formula, space group, case, theory, remark, vacuum work function [eV]
TbAg2Si2 (100), No. 139, 4.1 Å thick layer, hybrid DFT (HSE06), -, 3.95
NiCu3 (11-20), No. 187, 5.0 Å thick layer, DFT (r2SCAN), -, 4.35
TaMoSi (010), No. 46, 12.0 Å thick layer, DFT-PBEsol, -, 3.99
Sc4FeRh3 (100), No. 139, 4.5 Å thick layer, DFT-PBEsol, -, 3.63
CdO, -, "(110) film, about 11 Å thick, with Hg for the outermost Cd", DFT (LDA), -, 5.63
Y2PtIn, -, "film with its surfaces parallel to the (110) planes, around 10 Å in thickness, indices relative to the ordered structure's axes, outermost In exchanged for Ga", DFT (r2SCAN), -, 3.25
Zr3Nb2N5 (110), No. 12, 12.0 Å thick layer, WC, -, 2.93
AuCu3-type YSn3, Pm-3m, "(111) surface, 8.0 Å film", DFT (LDA), -, 4.26
Y2ScIn2 (101), No. 127, 7.6 Å thick layer, TASK, -, 2.98
Z-phase TaCrN (100), -, 7.5 Å thick layer, TM, -, 4.25
TaPt2 (001), No. 139, 16.8 Å thick layer, hybrid DFT (HSE06), -, 5.51
Sn3CuO4, No. 38, "two-dimensional (2D) nanosheet, layer count 1", hybrid DFT (HSE06), doubtful, 4.73
Ti8Zn (001), No. 139, 7.8 Å thick layer, WC, -, 3.05
TaFePt2, I4/mmm, "(100) surface, 7.7 Å film", HISS, doubtful, 4.96
IrB, Cmcm, "(100) surface, 10.1 Å film", DFT (r2SCAN), -, 4.98
Y2InN (001), No. 63, 7.2 Å thick layer, TM, -, 3.09
Pd3Ge (010), No. 62, 7.8 Å thick layer, r2SCAN+SOC, -, 4.36
manganese aluminum (101), No. 123, 6.4 Å thick layer, HISS, doubtful, 4.58
MnCoSn4 (100), No. 97, 6.4 Å thick layer, hybrid DFT (HSE06), doubtful, 3.97
Hf3S4Te2, No. 12, "two-dimensional (2D) nanosheet, layer count 1", SG4, -, 4.90
PdNi2Al3 (110), No. 123, 8.2 Å thick layer, HSE03, -, 4.79
Cu8Al, -, "film with its surfaces parallel to the (100) planes, ~8 Å thick ({110} of the parent cubic lattice), outermost Cu replaced by Ni", HSEsol, -, 4.52
Nb2WMo (110), No. 225, 4.5 Å thick layer, DFT-PBEsol, -, 4.51
LaFeCN (100), No. 129, 7.2 Å thick layer, r2SCAN+rVV10, -, 2.99